DFT results

an intermediate of the gas-phase ligand exchange Cu(Me-amd) + AlH3 → CuH + AlH2(Me-amd), singlet, with both the old and the new bonds; Me-amd: N,N'-dimethylacetamidinate; ωB97M-V//ωB97X-D3(BJ) (remark: not checked against measurements); ΔH(298 K) relative to separated reactants: -283.4 kJ mol⁻¹
intermediate of the gas-phase abstraction MoO2I2 + CH3 → MoO2I + CH3I, doublet, with both the old and the new bonds; ωB97M-V//ωB97X-D3(BJ) (remark: not checked against measurements); ΔH(298 K) relative to separated reactants: -57.5 kJ mol⁻¹
the reactant complex of the gas-phase ligand exchange WOF4 + Al(CH3)3 → WO(CH3)F3 + Al(CH3)2F, singlet; ωB97M-V//ωB97X-D3(BJ) (remark: not checked against measurements); ΔH(298 K) relative to separated reactants: -22.9 kJ mol⁻¹
reactant complex of the gas-phase ligand exchange Nb(N(CH3)2)5 + AlH3 → NbH(N(CH3)2)4 + AlH2(N(CH3)2), singlet; PBE0-D3(BJ)//ωB97X-D3(BJ) (remark: not checked against measurements); ΔH(298 K) relative to separated reactants: -120.5 kJ mol⁻¹
reactant complex of the gas-phase reaction Hf(CH3O)3Cp + cyclo[OSiH2OSiH2OSiH2] → Hf(OSiH2OSiH2OSiH2(cyclo[CHCHCHCHCH]))(CH3O)3, singlet; second reactant: a molecular model of a siloxane ring of three Si; surface modeled: silica; PBE0-D3(BJ)//ωB97X-D3(BJ) (remark: not checked against measurements); ΔH(298 K) relative to separated reactants: -56.4 kJ mol⁻¹
product complex (PC) for the ligand exchange VOCl3(g) + Al(CH3)3(g) → VO(CH3)Cl2(g) + Al(CH3)2Cl(g), singlet; r2SCAN-D4//ωB97X-D3(BJ) (remark: not checked against measurements); ΔH(298 K) relative to separated reactants: -111.6 kJ mol⁻¹
gas-phase Co(CH2CHCH2)(CO)3···BH3 adduct formed prior to ligand exchange to CoH(CO)3 and BH2CH2CHCH2, singlet; PW6B95-D3(BJ)//ωB97X-D3(BJ) (remark: not checked against measurements); ΔH(298 K) relative to separated reactants: -60.5 kJ mol⁻¹
the reactant complex of the gas-phase ligand exchange MoOCl3 + AlH(CH3)2 → MoH(O)Cl2 + Al(CH3)2Cl, doublet; PW6B95-D3(BJ)//ωB97X-D3(BJ) (remark: not checked against measurements); ΔH(298 K) relative to separated reactants: -135.9 kJ mol⁻¹
reactant complex of the gas-phase reaction Si(CH3)2(N(CH3)2)2 + cyclo[NHSiH2NHSiH2] → Si(CH3)2(N(CH3)2)(NHSiH2NHSiH2N(CH3)2), singlet; second reactant: a molecular model of a silazane ring of two Si; surface modeled: silicon nitride; ωB97M-V//ωB97X-D3(BJ) (remark: not checked against measurements; a structure keeps a stray imaginary mode); ΔH(298 K) relative to separated reactants: -26.6 kJ mol⁻¹
ligand-exchange intermediate for TiBr4(g) + BCl3(g) → TiBr3Cl(g) + BBrCl2(g), singlet, with both the old and the new bonds; PBE0-D3(BJ)//ωB97X-D3(BJ) (remark: not checked against measurements); ΔH(298 K) relative to separated reactants: 29.6 kJ mol⁻¹
product complex of the gas-phase silylation Ni(CH2CHCH2)Cp + SiH4 → Ni(SiH3)Cp + CH3CHCH2, singlet; PW6B95-D3(BJ)//ωB97X-D3(BJ) (remark: not checked against measurements); ΔH(298 K) relative to separated reactants: -56.6 kJ mol⁻¹
gas-phase SiH2Cl2···AlH3 adduct formed prior to ligand exchange to SiH3Cl and AlH2Cl, singlet; PW6B95-D3(BJ)//ωB97X-D3(BJ) (remark: not checked against measurements); ΔH(298 K) relative to separated reactants: -36.4 kJ mol⁻¹
product complex of the gas-phase ligand exchange Ru(Me-amd)2(CO)2 + Al(CH3)3 → Ru(Me-amd)(CH3)(CO)2 + Al(Me-amd)(CH3)2, singlet; Me-amd: N,N'-dimethylacetamidinate; PBE0-D3(BJ)//ωB97X-D3(BJ) (remark: not checked against measurements); ΔH(298 K) relative to separated reactants: -175.6 kJ mol⁻¹
intermediate of the gas-phase ligand exchange TiCl4 + Al(N(CH3)2)3 → Ti(N(CH3)2)Cl3 + Al(N(CH3)2)2Cl, singlet, with both the old and the new bonds; ωB97M-V//ωB97X-D3(BJ) (remark: not checked against measurements); ΔH(298 K) relative to separated reactants: -124.5 kJ mol⁻¹
complex formed between AlH(CH3)2 and NH2 prior to the gas-phase abstraction yielding Al(CH3)2 and NH3, doublet; PW6B95-D3(BJ)//ωB97X-D3(BJ) (remark: not checked against measurements); ΔH(298 K) relative to separated reactants: -138.3 kJ mol⁻¹
the product complex of the gas-phase abstraction CoCl2 + SiH3 → CoCl + SiH3Cl, triplet; r2SCAN-D4//ωB97X-D3(BJ) (remark: not checked against measurements); ΔH(298 K) relative to separated reactants: -180.3 kJ mol⁻¹
intermediate local minimum on the gas-phase silylation path from PtCl2(CO)2 + Si2H6 to Pt(SiH3)Cl(CO)2 + SiH3Cl, singlet, whose only reacting bonds are the old Pt-Cl and the new Pt-Si; PBE0-D3(BJ)//ωB97X-D3(BJ) (remark: not checked against measurements); ΔH(298 K) relative to separated reactants: -18.5 kJ mol⁻¹
reactant complex of the gas-phase reaction Ru(tmm)(CO)2 + Si(OH)(NH2)3 → RuH(OSi(NH2)3)(tmm)(CO)2, singlet; second reactant: a molecular model of a silanol on nitride; surface modeled: silicon nitride; tmm: trimethylenemethane; r2SCAN-D4//ωB97X-D3(BJ) (remark: not checked against measurements); ΔH(298 K) relative to separated reactants: -131.3 kJ mol⁻¹
the reactant complex of the gas-phase ligand exchange Rh(CH2CHCH2)(CO)2 + AlCl3 → RhCl(CO)2 + Al(CH2CHCH2)Cl2, singlet; PW6B95-D3(BJ)//ωB97X-D3(BJ) (remark: not checked against measurements); ΔH(298 K) relative to separated reactants: -106.1 kJ mol⁻¹
entrance-channel complex of the gas-phase WOF4 + NH3 → W(NH2)(OH)F4 addition, singlet; ωB97M-V//ωB97X-D3(BJ) (remark: not checked against measurements); ΔH(298 K) relative to separated reactants: -69.1 kJ mol⁻¹
ligand-exchange intermediate for Ta(CH3)3Cl2(g) + BH3(g) → TaH(CH3)2Cl2(g) + BH2CH3(g), singlet, with both the old and the new bonds; r2SCAN-D4//ωB97X-D3(BJ) (remark: not checked against measurements); ΔH(298 K) relative to separated reactants: -83.9 kJ mol⁻¹
the reactant complex of the gas-phase reaction Al(CH3CH(CH3)O)(CH3)2 + Si(OH)(CH3)(OSiH3)2 → Al(OSi(CH3)(OSiH3)2)(CH3CH(CH3)O)(CH3) + CH4, singlet; second reactant: a molecular model of a silanol beside a methyl; surface modeled: a low-k organosilicate; r2SCAN-D4//ωB97X-D3(BJ) (remark: not checked against measurements); ΔH(298 K) relative to separated reactants: -94.3 kJ mol⁻¹
gas-phase MoI4···AlH(CH3)2 adduct formed prior to ligand exchange to MoHI3 and Al(CH3)2I, triplet; PBE0-D3(BJ)//ωB97X-D3(BJ) (remark: not checked against measurements); ΔH(298 K) relative to separated reactants: -28.6 kJ mol⁻¹
gas-phase IrF6···BH3 adduct formed prior to ligand exchange to IrHF5 and BH2F, quartet; r2SCAN-D4//ωB97X-D3(BJ) (remark: not checked against measurements; strong spin-orbit coupling is left out); ΔH(298 K) relative to separated reactants: -44.4 kJ mol⁻¹
reactant complex of the gas-phase abstraction Ru(cymene)(chd) + H → Ru(cyclo[C(CH(CH3)2)CHCHC(CH2)CHCH])(chd) + H2, doublet; chd: 1,3-cyclohexadiene, cymene: p-cymene; PBE0-D3(BJ)//ωB97X-D3(BJ) (remark: not checked against measurements); ΔH(298 K) relative to separated reactants: -1.4 kJ mol⁻¹
ligand-exchange intermediate for TaI5(g) + AlH3(g) → TaHI4(g) + AlH2I(g), singlet, with both the old and the new bonds; ωB97M-V//ωB97X-D3(BJ) (remark: not checked against measurements); ΔH(298 K) relative to separated reactants: -134.8 kJ mol⁻¹
product complex (PC) for the ligand exchange SnCl4(g) + Zn(C2H5)2(g) → Sn(C2H5)Cl3(g) + Zn(C2H5)Cl(g), singlet; PBE0-D3(BJ)//ωB97X-D3(BJ) (remark: not checked against measurements); ΔH(298 K) relative to separated reactants: -144.2 kJ mol⁻¹
product complex of the gas-phase protolysis Pt(CH3)2(cod) + HCOOH → Pt(HCOO)(CH3)(cod) + CH4, singlet; cod: 1,5-cyclooctadiene; ωB97M-V//ωB97X-D3(BJ) (remark: not checked against measurements); ΔH(298 K) relative to separated reactants: -75.6 kJ mol⁻¹
reactant complex of the gas-phase oxidative addition Ru(tmm)(CO)2 + CH3OH → RuH(CH3O)(tmm)(CO)2, singlet; tmm: trimethylenemethane; PBE0-D3(BJ)//ωB97X-D3(BJ) (remark: not checked against measurements); ΔH(298 K) relative to separated reactants: -72.9 kJ mol⁻¹
gas-phase adduct of W(CO)5 with N2H4 preceding oxidative addition to form W(NH2)2(CO)5, singlet; PW6B95-D3(BJ)//ωB97X-D3(BJ) (remark: not checked against measurements); ΔH(298 K) relative to separated reactants: -137.6 kJ mol⁻¹
prereaction complex for gas-phase formation of Zr(CH3O)Cl3 and HCl from ZrCl4 and CH3OH by protonolysis, singlet; PW6B95-D3(BJ)//ωB97X-D3(BJ) (remark: not checked against measurements); ΔH(298 K) relative to separated reactants: -72.7 kJ mol⁻¹
reactant complex of the gas-phase oxidative addition Ru(chd)(CO)2 + NH3 → RuH(NH2)(chd)(CO)2, singlet; chd: 1,3-cyclohexadiene; ωB97M-V//ωB97X-D3(BJ) (remark: not checked against measurements); ΔH(298 K) relative to separated reactants: -97.6 kJ mol⁻¹